{"compound": "GeSi5", "space_group": "P2/m", "system": "at 1 GPa", "method": "DFT (LDA)", "harmonic average of the effective mass of holes over crystal directions [mₑ]": 0.202}
{"compound": "Mo3Se4Te4Ti", "space_group": "No. 156", "system": "(0001) biaxial strain, ε = -2%", "method": "SCAN", "density of states within about 0.4 eV of the Fermi energy [states/eV per atom]": 0.307}
{"compound": "GeI3Tl", "space_group": "No. 63", "method": "DFT (r2SCAN)", "length of lattice vector a [Å]": 4.401, "lattice parameter b [Å]": 14.82, "cell length c [Å]": 11.43, "mass per unit volume [g cm⁻³]": 5.863, "nearest-neighbor distance averaged over all atoms [Å]": 3.105}
{"compound": "ZnBeSeTe", "space_group": "P3m1", "method": "DFT (PBE)", "ΔH_f [eV atom⁻¹]": -0.5}
{"compound": "magnesium tin nitride (MgSnN2)", "space_group": "No. 156", "method": "DFT (PBE)", "mass per unit volume [g cm⁻³]": 4.916, "nearest-neighbor distance averaged over all atoms [Å]": 2.065, "length of lattice vector a [Å]": 3.453, "cell length c [Å]": 5.596, "mean radius of the first coordination shell around the tin site [Å]": 2.011}
{"compound": "Na6CTe", "space_group": "R-3m", "method": "PET-OMat-S (machine-learned potential)", "remark": "without LO-TO splitting", "highest optical phonon frequency at Γ [1/cm]": 438}
{"compound": "Al2Co2TiW", "space_group": "No. 44", "method": "DFT (r2SCAN)", "remark": "doubtful: it includes the strain energy of another functional's geometry", "ΔH_f [eV atom⁻¹]": -0.3}
{"compound": "N2NbTi", "space_group": "No. 187", "system": "in the unit cell of HfNbN2", "method": "DFT (r2SCAN)", "computed band-gap energy [eV]": 0.0}